Simulation summary

Task: estimate the r2SCAN+rVV10 result for the TlBO2(100) surface [P4_1, No. 76].
Answer: ionization energy 5.91 eV

Q: What does r2SCAN give for WCoB3 [Cmcm, No. 63]?
A: The volume is 8.3 Å³ per atom.

Q: What does r2SCAN+rVV10 give for the TiZnSb2(101) surface [I-42d, No. 122] (remark: may be polar)?
A: The surface energy is 0.30 J/m².

Task: estimate the r2SCAN result for Al23Ge6RuO48 [Pm, No. 6].
Answer: density 4.10 g/cm³, energy above competing phases 59 meV/atom and cohesive energy 6.03 eV/atom

Q: What does r2SCAN give for NaLiS3 [P-1, No. 2]?
A: The theoretical band gap is 1.58 eV.

Q: What does derived from HSE06, and from the study of self-trapping (r2SCAN+rVV10, with the carrier's self-interaction removed), with any spin-orbit correction give for BiTeOF7 [P2_1, No. 4]?
A: The theoretical band gap, with any spin-orbit shift, less the depth of the self-trapped electron's level is 0.94 eV.

Q: What does r2SCAN+rVV10 give for Cs2LiAlAsP [C2/m, No. 12]?
A: The volume is 27.5 Å³ per atom.

Task: estimate the r2SCAN result for Hf2Ti3Sn4N3 [R3m].
Answer: magnetic moment 0.00 μB per atom

Task: estimate the HSE06+D3 result for AgCu2AsS4 [Pmn2_1, No. 31].
Answer: formation energy -0.23 eV per atom

Task: estimate the r2SCAN result for the Ag2BiBrClF3(101) surface [P-1, No. 2] (remark: perhaps lowered by a distortion).
Answer: surface energy 0.18 J/m²

Q: What does r2SCAN give for BaCu2SnSeS3 [Ama2, No. 40]?
A: The formation energy is -0.94 eV per atom.

Task: estimate the r2SCAN result for PtTi15O32 [P1, No. 1].
Answer: bulk modulus 214 GPa

Task: estimate the a search for hops corrected in HSE06 (with a learned potential, which alone relaxed some or all structures) result for Ni7Ga2O10 [P1, No. 1] (ion: Cu, by: interstitial, directions: 1).
Answer: migration barrier for interstitial Cu along the easiest path, by HSE06 4.13 eV

Q: What does r2SCAN give for GaPaO4 [P2/c]?
A: The bulk modulus is 182 GPa.

Task: estimate the r2SCAN+U result for Mo3(P2O7)2 [P-1] (remark: the magnetic order is undecided).
Answer: magnetic moment 0.10 μB per atom

Q: What does r2SCAN+rVV10 give for GdBi7MnGe7Te20 [Cm, No. 8]?
A: The formation energy is -0.28 eV per atom.

Q: What does r2SCAN give for Ba2In2Si3O10S [Pca2_1, No. 29]?
A: The volume is 15.0 Å³ per atom.

Q: What does r2SCAN give for Ga9Al7O24 [Pm, No. 6]?
A: The density is 5.02 g/cm³, the energy above competing phases is 3 meV/atom and the cohesive energy is 5.59 eV/atom.

Q: What does r2SCAN give for Mo2IrPt [Pmma, No. 51]?
A: The formation energy is -0.36 eV per atom.

Q: What does a learned potential, on a structure that the potential relaxed and DFT didn't give for WTcSi4 [Cmmm, No. 65]?
A: The volume by a learned potential, on a structure that it relaxed and DFT didn't is 13.12 Å³ per atom, the formation energy by a learned potential, on a structure that it relaxed and DFT didn't is -0.333 eV per atom and the energy above rivals by a learned potential, on a structure that it relaxed and DFT didn't is 71 meV per atom.

Q: What does HSE06 give for KGdI4 [P2/m, No. 10]?
A: The largest atomic moment is 7.02 μB, the magnetisation is 0.00 T and the lead of parallel spins over the best other order is 0.0 meV per magnetic atom.

Q: What does DD-r2SCANH with spin-orbit coupling give for Cu3PS4 [I-42m, No. 121]?
A: The excess of the least direct gap over the band gap by DD-r2SCANH is 0.16 eV.

Q: What does r2SCAN give for NaCuO2 [Cmcm, No. 63]?
A: The mean surface energy of the equilibrium shape is 0.45 J/m², the share of the equilibrium shape on its main form of face is 69 %, the flatness of the equilibrium shape is 2.25, the elongation of the equilibrium shape is 1.94, the sphericity of the equilibrium shape is 0.72 and the formation energy of a 5 nm particle is -1.089 eV per atom.

Q: What does r2SCAN give for SrBeBiH [R-3m, No. 166]?
A: The volume is 20.9 Å³ per atom.